Computed values

According to r²SCAN+D3(BJ), an ultrathin sheet of Ga6 S3 Se2 Te1 (uniaxial Δa/a0 = -0.8%, with a the shortest lattice vector) has a computed smallest direct gap of 2.387 eV.

According to DFT (PBEsol), TaW2N3 (space group Cm) has a formation energy of -0.65 eV per atom.

According to DFT (PBE), Si2 Ta1 Ti1 (space group Pmm2, orthorhombic) has a formation energy of -0.38 eV per atom.

According to DFT (PBE), lanthanum tantalate (LaTaO4) (space group P-4m2, tetragonal) (remark: doubtful: it includes the strain energy of another functional's geometry) has a formation energy of -2.84 eV per atom.

At the DFT (PBE) level, Hf2 N4 Nb1 Ti1 (space group P2/m, monoclinic) shows a computed band gap of 0.00 eV.

According to PET-OMat-S (machine-learned potential), an ultrathin sheet of Sb2 Se1 Te2 (remark: without LO-TO splitting) has a highest zone-center phonon frequency of 187 cm⁻¹.

According to AM05, Mo3 Re1 S8 (space group Pmm2, orthorhombic) (remark: doubtful: it includes the strain energy of another functional's geometry) has a formation energy of -0.73 eV per atom.

According to DFT (PBEsol), Hf3 N1 Si4 Zr2 (space group R3m, rhombohedral) has a formation energy of -0.78 eV per atom.

At the r²SCAN+D3(BJ) level, cubic strontium fluoride (space group Fm-3m, cubic) shows a hole mass (harmonic mean over directions) of 2.390 m_e.

At the r²SCAN0 level, Al1 N2 Sc1 (space group Cm, monoclinic) shows a computed smallest direct gap of 4.907 eV.

According to MACE-MPA-0 (machine-learned potential), InGaAsSb (space group R3m) (remark: without LO-TO splitting) has a highest zone-center phonon frequency of 225 cm⁻¹.

At the DFT (PBEsol) level, Al1 As1 Ga1 In2 Sb3 (space group Cm, monoclinic) shows a formation energy of -0.13 eV per atom.

At the DFT (PBEsol) level, Ba3 Hf1 O9 Ti2 (space group P-3m1, trigonal) (remark: doubtful) shows a hole mass (harmonic mean over directions) of 1.170 m_e.

According to DFT (LDA), Ga1 In1 O6 Zn3 (space group R3m, rhombohedral) ([0001] axis strained by +3%, remaining dimensions unchanged) has a hole mass (harmonic mean over directions) of 0.767 m_e.

According to DFT (PBEsol), D022 VNi3 (space group I4/mmm, tetragonal) (+1% uniaxial deformation along [001]) has a lattice constant a of 3.468 Å, a lattice constant c of 7.181 Å, a density of 8.729 g/cm³, a mean distance to the nearest neighbour of 2.452 Å, a shortest distance from Ni to its first shell of neighbours of 2.452 Å and a longest distance from Ni to its first shell of neighbours of 2.496 Å. In the lab, unstrained VNi3 (D022, I4/mmm) shows a = 3.542, c = 7.173 Å.

According to PET-OMat-S (machine-learned potential), Co1 Ni1 Ru2 (space group P-6m2, hexagonal) has a shear modulus (Hill average) of 114.9 GPa, a Young's modulus (Hill average) of 296.1 GPa, an elastic constant C11 of 395.1 GPa, an elastic constant C12 of 157.4 GPa, an elastic constant C13 of 142.9 GPa and an elastic constant C33 of 422.2 GPa.